an adlayer of atomic N on Si-terminated Mo5Si3(110) (1.01 nm² cell) was studied in harmonic free energies on rev-vdW-DF2 (remark: not checked against measurements; rough, and ignores reactions), where its equilibrium coverage (300 °C, under 10 Pa of N2) equals 1.0 per nm² and its equilibrium coverage (400 °C, under 10 Pa of N2) equals 1.0 per nm².
Within HISS, a Ga-vacancy complex in diamond cubic elemental silicon (spin magnetic moments of 1 and 2 μB in charge states 0 and -1, respectively) (remark: the spin is unsure; such values missed their lab check) is found to have a vertical emission energy if radiative (electron capture at charge 0) of 0.37 eV, a vertical photoionization energy (electron release from charge -1) of 0.73 eV, a vertical emission energy if radiative (hole capture at charge -1) of 0.68 eV and a vertical photoionization energy (hole release from charge 0) of 1.05 eV.
Within PBEsol on rescaled r2SCAN geometries, (111) cleavage with P replacing Cu atoms at the fracture plane in cubic Cu (copper) (space group Fm-3m) (1 P per 4 primitive in-plane unit cells (planar density 4.52 × 10¹⁴ cm⁻²), electrically neutral cell, fracture plane between layers initially 2.06 Å apart) (remark: not checked against measurements) is found to have a relaxed work of separation (both faces together) of 2.68 J/m².
Within r2SCAN-D4//ωB97X-D3(BJ), the gas-phase dissociative electron attachment e⁻ + BeMe2 → BeMe + CH3⁻ (remark: not checked against measurements) is found to have a thermochemical threshold energy at 0 K of 3.81 eV.
Within RPBE//rev-vdW-DF2, the reaction CH2OH* → CHOH* + H* on Ir(111) is found to have an activation barrier from the adsorbed reactant of 0.51 eV.
Within transition-state theory on ωB97M-V//r2SCAN+rVV10, the reaction O-H* + AlEt3 → O-AlEt2* + C2H6 (first ligand exchange) on hydroxylated monoclinic ZrO2(001), with 7.5 bridging OH per nm² (1.07 nm² cell) (remark: r2SCAN+rVV10 missed its lab check on barriers) is found to have a log10 of the rate constant of crossing the barrier in s⁻¹ (from the adsorbed state, 100 °C) of 7.2, a log10 of the rate constant of crossing the barrier in s⁻¹ (from the adsorbed state, 200 °C) of 8.3, a log10 of the rate constant of crossing the barrier in s⁻¹ (from the adsorbed state, 300 °C) of 9.0 and a log10 of the rate constant of crossing the barrier in s⁻¹ (from the adsorbed state, 400 °C) of 9.5.
The reaction N-H* + HfCp(NMe2)3 → N-Hf(C5H5)(NMe2)2* + HNMe2 (HfCp(NMe2)3 = (cyclopentadienyl)tris(dimethylamido)hafnium) at a full inhibitor layer of benzenethiol (bound by PhSH + NH2* → C6H5S* + NH3; 3.4 per nm²) on amorphous Si3N4 with 4.3 NH2 and 4.3 NH per nm² (1.16 nm² cell, gas at 10 Pa) was studied in transition-state theory on HSE06-D3(BJ)//r2SCAN+rVV10 (remark: not checked against measurements; from a constrained structure, not a true saddle; its edge-sharing tetrahedra may be unusually reactive; one patch of a glass that a learned potential made; the slab has a lower form; with estimated vibrations), where its log10 of the rate constant of the reaction from the adsorbed state in s⁻¹ (250 °C) equals -58.0.
Within DD-PBE0, self-trapped holes (a peroxide at charge +2) in amorphous In-Ga-Zn oxide (In:Ga:Zn = 3:1:1) (on atoms within a few Å of an O site at the top of the valence band, originally bonded to Zn at 1.98 Å, Ga at 2.01 Å, In at 2.14 Å, In at 2.27 Å) (remark: a learned potential made the glass; not checked against measurements, and a related check on crystals missed; a single hole may be bound too weakly; one site in one model) is found to have a transition level below conduction band (+2/+1) of 1.15 eV, a transition level below conduction band (+1/0) of 2.08 eV, a transition level above valence band (+2/+1) of 1.75 eV and a transition level above valence band (+1/0) of 0.82 eV.